DFT results

At the PBEsol ΔSCF on r2SCAN+rVV10 geometries level, a surface Co atom (bonded to 9 Co, and to B and Cl of the adsorbate; 0.1 Å above the adsorbate-free surface's top heavy atom; one of 3 alike) beside intact adsorbed BCl3 on bare (0001)-oriented cobalt surface (areal coverage of 1.19 per square nanometer) (remark: its lab check passed, but had no case like this; its calibration, in a metal, may not carry over; at best metastable, as a reacted form is lower; about the mean of a spin-split line) shows a Co 2p3/2 binding energy (referenced to the Fermi level, calibrated to one measured line) of 778.24 eV.